| Crystal | Case | Theory | Remark | Result |
|---|---|---|---|---|
| an isolated pair of neutral Li and Pd atoms | lowest electronic state found, relative to the separate atoms | scalar-relativistic LDA | not checked against measurements | interaction energy (0.35 Å apart) 816.1 eV; interaction energy (0.4 Å apart) 570.9 eV; interaction energy (0.45 Å apart) 408.2 eV; interaction energy (0.5 Å apart) 298.4 eV; interaction energy (0.6 Å apart) 168.7 eV; interaction energy (0.7 Å apart) 100.2 eV |
| an isolated pair of neutral Al and Zn atoms | lowest electronic state found, relative to the separate atoms | scalar-relativistic r2SCAN | not checked against measurements | interaction energy (1.8 Å apart) 2.426 eV; interaction energy (2 Å apart) 0.689 eV; interaction energy (2.2 Å apart) -0.117 eV; interaction energy (2.4 Å apart) -0.432 eV |
| neutral N atom interacting with a neutral Re atom in vacuum | lowest potential curve found, separated-atom asymptote set to zero | scalar-relativistic r2SCAN | not checked against measurements; lacks spin-orbit coupling, which matters here | interaction energy (0.8 Å apart) 134.3 eV; interaction energy (0.9 Å apart) 74.37 eV; interaction energy (1 Å apart) 40.09 eV; interaction energy (1.1 Å apart) 20.06 eV; interaction energy (1.2 Å apart) 8.197 eV; interaction energy (1.3 Å apart) 1.097 eV |
| neutral S atom interacting with a neutral Sb atom in vacuum | lowest potential curve found, separated-atom asymptote set to zero | scalar-relativistic Hartree-Fock | not checked against measurements | interaction energy (0.6 Å apart) 895.0 eV; interaction energy (0.7 Å apart) 537.9 eV; interaction energy (0.8 Å apart) 328.5 eV; interaction energy (0.9 Å apart) 209.1 eV; interaction energy (1 Å apart) 138.5 eV; interaction energy (1.1 Å apart) 93.96 eV |
| neutral Sc atom interacting with a neutral Re atom in vacuum | lowest potential curve found, separated-atom asymptote set to zero | scalar-relativistic MP2 | not checked against measurements; lacks spin-orbit coupling, which matters here; far from CCSD(T), as second order isn't enough | interaction energy (1.3 Å apart) 24.85 eV; interaction energy (1.4 Å apart) 12.60 eV; interaction energy (1.5 Å apart) 5.273 eV; interaction energy (1.6 Å apart) 1.186 eV; interaction energy (2 Å apart) -2.911 eV |
| an isolated pair of neutral H and Hg atoms | lowest electronic state found, relative to the separate atoms | scalar-relativistic ωB97M-V | not checked against measurements | interaction energy (0.7 Å apart) 45.12 eV; interaction energy (0.8 Å apart) 26.76 eV; interaction energy (0.9 Å apart) 15.96 eV; interaction energy (1 Å apart) 9.385 eV; interaction energy (1.1 Å apart) 5.306 eV; interaction energy (1.2 Å apart) 2.772 eV |
| neutral In atom interacting with a neutral Os atom in vacuum | lowest potential curve found, separated-atom asymptote set to zero | scalar-relativistic CCSD(T) | not checked against measurements; lacks spin-orbit coupling, which matters here; less sure, as one determinant describes the pair poorly | interaction energy (1.5 Å apart) 33.77 eV; interaction energy (2 Å apart) 2.049 eV |
| neutral Na atom interacting with a neutral Xe atom in vacuum | lowest potential curve found, separated-atom asymptote set to zero | scalar-relativistic CCSD(T) | not checked against measurements | interaction energy (3.25 Å apart) 0.124 eV; interaction energy (3.5 Å apart) 0.071 eV; interaction energy (3.75 Å apart) 0.039 eV |
| neutral Ni atom interacting with a neutral Mo atom in vacuum | lowest potential curve found, separated-atom asymptote set to zero | scalar-relativistic CCSD(T) | not checked against measurements; less sure, as one determinant describes the pair poorly | interaction energy (1.8 Å apart) 0.294 eV; interaction energy (2 Å apart) -0.817 eV |
| an isolated pair of neutral Sc and As atoms | lowest electronic state found, relative to the separate atoms | scalar-relativistic ωB97M-V | not checked against measurements | interaction energy (2 Å apart) -1.010 eV; interaction energy (2.2 Å apart) -1.772 eV |
| neutral N atom interacting with a neutral Xe atom in vacuum | lowest potential curve found, separated-atom asymptote set to zero | scalar-relativistic LDA | not checked against measurements | interaction energy (0.2 Å apart) 7011.4 eV; interaction energy (0.25 Å apart) 4328.8 eV; interaction energy (0.3 Å apart) 2851.5 eV; interaction energy (0.35 Å apart) 1986.7 eV; interaction energy (0.4 Å apart) 1435.8 eV; interaction energy (0.45 Å apart) 1054.2 eV |
| neutral Ni atom interacting with a neutral Lu atom in vacuum | lowest potential curve found, separated-atom asymptote set to zero | scalar-relativistic CCSD(T) | not checked against measurements | interaction energy (0.3 Å apart) 10823.6 eV; interaction energy (0.35 Å apart) 7147.4 eV; interaction energy (0.8 Å apart) 378.3 eV; interaction energy (0.9 Å apart) 215.9 eV; interaction energy (1.3 Å apart) 25.60 eV; interaction energy (1.4 Å apart) 14.08 eV |
| an isolated pair of neutral Cl and As atoms | lowest electronic state found, relative to the separate atoms | scalar-relativistic Hartree-Fock | not checked against measurements | interaction energy (1.8 Å apart) 0.183 eV; interaction energy (2 Å apart) -1.416 eV |
| neutral Cl atom interacting with a neutral Pb atom in vacuum | lowest potential curve found, separated-atom asymptote set to zero | scalar-relativistic CCSD(T) | not checked against measurements; lacks spin-orbit coupling, which matters here | interaction energy (1.6 Å apart) 12.50 eV; interaction energy (1.8 Å apart) 2.984 eV; interaction energy (2 Å apart) -1.323 eV; interaction energy (2.2 Å apart) -3.082 eV |
| neutral F atom interacting with a neutral S atom in vacuum | lowest potential curve found, separated-atom asymptote set to zero | scalar-relativistic r2SCAN | not checked against measurements | interaction energy (1.4 Å apart) -2.830 eV |
| pair of neutral Sr atoms in vacuum | lowest potential curve found, separated-atom asymptote set to zero | scalar-relativistic r2SCAN | not checked against measurements | interaction energy (0.3 Å apart) 9122.9 eV; interaction energy (0.35 Å apart) 6097.0 eV; interaction energy (0.4 Å apart) 4251.7 eV; interaction energy (0.45 Å apart) 3102.3 eV; interaction energy (0.5 Å apart) 2265.1 eV; interaction energy (0.6 Å apart) 1222.4 eV |